DFT results

1. one Fe adatom on bare α-quartz SiO<sub>2</sub>(0001) with a siloxane-closed (Si–O–Si) termination: rev-vdW-DF2 (remark: the same calculation in r2SCAN+rVV10 missed its lab check on barriers) E<sub>d</sub> (hopping, easiest direction) 0.066 eV, E<sub>a</sub> for hopping along the second-fastest diffusion direction 0.074 eV
2. Pt adatom on Mo(211): r2SCAN+rVV10 (remark: this method missed its lab check on barriers; the slab's magnetism may be an artefact) E<sub>d</sub> (hopping, easiest direction) 0.420 eV, E<sub>a</sub> for hopping along the second-fastest diffusion direction 1.218 eV, E<sub>a</sub> for exchange with a surface atom 1.483 eV
3. single W adatom on Cu(111) with Zr in a quarter of its top layer: RPBE (remark: not checked against measurements; the adatom is metastable, as it's lower once it enters or rearranges the surface; the added element's arrangement is assumed) E<sub>d</sub> (hopping, easiest direction) 0.114 eV, E<sub>a</sub> for exchange with a surface atom 0.476 eV
4. Mo adatom on Ta(100): r2SCAN+rVV10 (remark: this method missed its lab check on barriers) E<sub>d</sub> (hopping, easiest direction) 1.319 eV
5. a single Ga adatom on Ti(0001): r2SCAN+rVV10 (remark: this method missed its lab check on barriers) E<sub>d</sub> (hopping, easiest direction) 0.061 eV
6. a single Nb adatom on Pd(100): GGA-PBEsol (remark: the same calculation in r2SCAN+rVV10 missed its lab check on barriers; the adatom is metastable, as it's lower once it enters or rearranges the surface) E<sub>d</sub> (hopping, easiest direction) 1.828 eV, E<sub>a</sub> for exchange with a surface atom 0.313 eV
7. adsorbed Sb monomer on TiN(111) precovered with one monolayer of O in the positions of the next N atoms: r2SCAN+rVV10 (remark: this method missed its lab check on barriers; an idealized termination) E<sub>d</sub> (hopping, easiest direction) 0.310 eV
8. single Ni adatom on clean Si(100)-p(2×2) with buckled dimers: r2SCAN+rVV10 (remark: this method missed its lab check on barriers; the search for paths was incomplete; the adatom is metastable, as it's lower once it enters or rearranges the surface; it may sink or react before it hops; it lies within the top layers, so is no ordinary adatom) E<sub>d</sub> (hopping, easiest direction) 0.683 eV
9. Pb_1 on monolayer MoSe<sub>2</sub>: HSE06//r2SCAN+rVV10 (remark: the same calculation in r2SCAN+rVV10 missed its lab check on barriers) E<sub>d</sub> (hopping, easiest direction) 0.149 eV
10. isolated W adatom on W(110) with 0.25 ML of Mo substituted into the surface layer: RPBE (remark: not checked against measurements; the added element's arrangement is assumed) E<sub>d</sub> (hopping, easiest direction) 0.904 eV
11. Cl adatom on Ir(110): r2SCAN+rVV10 (remark: this method missed its lab check on barriers; the program warned about an electronic state; the slab's magnetism may be an artefact) E<sub>d</sub> (hopping, easiest direction) 0.303 eV
12. single fluorine adatom supported on monolayer SnS<sub>2</sub> in the 1T phase: r2SCAN+rVV10 (remark: this method missed its lab check on barriers) E<sub>d</sub> (hopping, easiest direction) 0.487 eV